Calculated properties

Compound & Space group & System & Method & E$_{vac}$ − E$_F$ [eV] \\
\hline
Ba$_3$Sn$_4$Ge$_2$(10-13) surface & P-3m1 & - & DFT (r2SCAN) & 3.3 \\
half-Heusler TiIrAs & F-43m & (110) surface & DFT-PBEsol & 4.2 \\
V$_4$Pd(100) surface & I4/m & - & r2SCAN+rVV10 & 4.0 \\
VW(310) surface & Pm-3m & - & DFT (r2SCAN) & 3.9 \\
TiVAs2 & P21/m & (001) surface & DFT-PBEsol & 4.6 \\
Pt$_2$In$_3$Al$_2$(010) surface & Immm & - & DFT (r2SCAN) & 4.2 \\
MgB$_2$C$_6$(001) surface & P2$_1$/c & - & DFT (r2SCAN) & 3.6 \\
TaPtCu(102) surface & Pnma & - & DFT (r2SCAN) & 4.1 \\
Mn$_3$Si(111) surface & Pm-3m & - & DFT (r2SCAN) & 4.4 \\
α-Na$_2$MgPb(0001) surface & - & - & DFT (r2SCAN) & 2.1 \\
W$_4$Tc(210) surface & I4/m & - & DFT (r2SCAN) & 4.5 \\
tetragonal V$_5$Si$_3$(112) surface & - & - & DFT (r2SCAN) & 4.0 \\